- tetragonal rutile O2Sn, Tc on the Sn site (Tc_Sn), charge +1, spin 1, about C2h symmetry, nucleus: Sn with 6 O at 2.05 to 2.14 Å, 3.73 Å from the atom with the most spin, mean of 4 alike: PBEsol on HSE06 geometries (remark: the isotropic part lacks core polarization) isotropic ¹¹⁹Sn hyperfine coupling constant A_iso -79.6 MHz, anisotropic ¹¹⁹Sn hyperfine coupling constant b (A∥ = a + 2b) -3.18 MHz